Calculated properties

When Sr2ZrFeO6 [Fm-3m] is calculated with LDA, the net magnetization is 0.20 μ_B/atom.